First-principles data

| Compound | System | Method | Remark | Defect formation energy at mid-gap [eV] |
|---|---|---|---|---|
| cubic strontium titanium trioxide | Ir incorporated on the Sr sublattice (Ir_Sr), growth conditions chosen to minimise the dopant's formation energy, chemical potentials of 0 eV (Ir) and -5.83 eV (Sr) referenced to the elements | r²SCAN with HSE06 band edges | not checked against measurements | 2.21 |